[PBEsol] Rb2NiCl5 in I4mm: elastic stiffness c44 = 8.43 GPa, highest Gamma-point phonon wavenumber of the calculated cell = 363.3 cm⁻¹, max. atomic spin moment ms = 0.645 Bohr magnetons, νH = 0.290, longitudinal acoustic velocity (polycrystalline average) = 2.788 km s⁻¹, transverse wave speed cT in a polycrystalline solid = 1.515 km s⁻¹
[PBEsol] Li6CuB4O10 in P1, neutral O vacancy (site 4 of 10), 42-atom cell, from the pure elements: ΔEf = 4.55 eV
[r2SCAN] InMg₇ in C2/m, monoclinic: length of lattice vector a = 6.323 Å, lattice parameter b = 6.323 Å, length of lattice vector c = 9.529 Å
[Stillinger-Weber (force field)] ordered Cd₀.₆Hg₀.₄S₀.₆Se₀.₄ in C2, monoclinic (remark: without LO-TO splitting): highest phonon wavenumber at q = 0 (without LO–TO splitting) = 357 cm⁻¹
[PBEsol] Al₃CuPt₄Sr₂ in P4̄m2, tetragonal, Ni_Cu defect, substitution level 1/4: substitution energy E_sub = 0.25 eV
[HSE06] Pd3Bi2S2 in I213, Sb substituting for Bi, 1 in 8: density of states within about 0.4 eV of the Fermi energy = 0.200 states/eV per atom
[BEEF-vdW] Au₆SrSi in R3̄m, rhombohedral, (101̄0) surface plane, 9.7 Å thick film: workfunction = 4.43 eV
[r2SCAN] RhIr₉Nb₂ in P4/mmm, tetragonal: formation energy = -0.42 eV atom⁻¹